DFT results

Calculations on the perfect screw dislocation in GaAs in F-43m, cubic (Burgers vector 1/2⟨110⟩, line along ⟨110⟩, core structure: glide set, reconstructed with a double period, dipole array with cores 20 Å apart) with r2SCAN meta-GGA (remark: not checked against measurements) yield a d$_{min}$(Ga-As) at the core of 2.39 angstrom, a maximum Ga–As bond length at the dislocation core of 2.62 angstrom, an As-As bond length at the dislocation core of 2.59 angstrom and a Ga-Ga bond length at the dislocation core of 2.61 angstrom.